We ran rev-vdW-DF2 on SiCl3CH3 adsorbed on Si-terminated hexagonal MoSi2(10-11) and found that its ΔE_ZPE upon adsorption is 0.01 eV, its total net Bader charge summed over the adsorbate atoms is -0.04 e, its ΔΦ upon adsorption (1 adsorbate per 1.07 nm²) is -0.08 eV and its wavenumber of the stiffest harmonic adsorbate mode is 3036 1/cm.
When SiBrI3 adsorbed on Si-terminated NbSi2(10-12) is calculated with rev-vdW-DF2, the ΔE_ZPE upon adsorption is 0 eV, the total net Bader charge summed over the adsorbate atoms is -0.17 e, the ΔΦ upon adsorption (1 adsorbate per 1.53 nm²) is -0.27 eV and the wavenumber of the stiffest harmonic adsorbate mode is 420 1/cm.
We ran rev-vdW-DF2 on SiBr2I2* on Si-terminated TiSi2(021) (C49 phase, cell with a < c < b) (remark: some starts fell apart, so it may be short-lived) and found that its ΔE_ZPE upon adsorption is 0.01 eV, its total net Bader charge summed over the adsorbate atoms is -0.03 e, its ΔΦ upon adsorption (1 adsorbate per 1.36 nm²) is -0.09 eV and its wavenumber of the stiffest harmonic adsorbate mode is 450 1/cm.
When HBr* on Mo(110) is calculated with rev-vdW-DF2, the ΔE_ZPE upon adsorption is 0.01 eV, the total net Bader charge summed over the adsorbate atoms is -0.10 e, the ΔΦ upon adsorption (1 adsorbate per 1.12 nm²) is -0.44 eV and the wavenumber of the stiffest harmonic adsorbate mode is 1809 1/cm.